First-principles data

Compound  Symmetry  System  Theory  Result
monoclinic CaZn$_2$MnN$_{16}$H$_{32}$Cl$_8$  P2/m  -  r2SCAN+rVV10  volume 9.7 Å³ per atom
monoclinic Pb$_2$Lu$_2$Bi$_4$O$_{11}$  Cm  -  r2SCAN+U  shear modulus 31 GPa; Young's modulus 80 GPa
monoclinic SnSi$_2$O$_5$  P2$_1$/c  -  DFT (r2SCAN)  volume 16.2 Å³ per atom
orthorhombic HfTi$_2$Si$_6$  Cmcm  (130) facet  DFT (r2SCAN)  surface energy 1.66 J/m²
triclinic MgZn$_3$Ga$_2$Sb$_2$N$_8$  P1  -  r2SCAN+rVV10  net moment 0.00 μB per atom
tetragonal Pt$_5$InSi  P4/mmm  (112) facet  DFT (r2SCAN)  work function 5.14 eV
tetragonal Ag$_4$Ga$_3$AlTe$_8$  P-4  -  hybrid DFT (HSE06)  calculated band gap with spin-orbit coupling 1.20 eV
cubic Cu$_2$AlO$_4$  Fd-3m  neutral O vacancy  DFT (r2SCAN)  change of the net moment by a vacancy -2 μB
monoclinic HgSn$_3$SbAs  P2$_1$/m  -  r2SCAN+rVV10  elongation of the equilibrium shape 1.02; flatness of the equilibrium shape 1.2; share of the equilibrium shape on its main form of face 24 %; mean surface energy of the equilibrium shape 0.50 J/m²; formation energy of a 5 nm particle 0.136 eV per atom; sphericity of the equilibrium shape 0.93
monoclinic CsRbGa$_2$S$_4$  C2/c  -  DFT (r2SCAN)  volume 27.7 Å³ per atom
Ba2TaGaAs4  I-4  -  hybrid DFT (HSE06)  net moment 0.00 μB per atom
tetragonal LaVO$_4$  I4$_1$/a  -  r2SCAN+rVV10  density 5.27 g/cm³; energy above competing phases -164 meV/atom; cohesive energy 6.74 eV/atom
orthorhombic Ti$_2$Mn$_2$GeAs  Pmc2$_1$  -  DFT (r2SCAN)  density 6.54 g/cm³; energy above competing phases 16 meV/atom; cohesive energy 4.42 eV/atom; states at Fermi level 0.47 per eV per atom
tetragonal Tl$_5$Te$_3$  I4/mcm  (100) facet  r2SCAN+rVV10  surface energy 0.38 J/m²
Ca4As2O  Pnma  -  r2SCAN+rVV10  density 2.78 g/cm³; energy above competing phases 155 meV/atom; cohesive energy 4.38 eV/atom
ScSCl  Pmmn  -  r2SCAN+rVV10  volume 22.9 Å³ per atom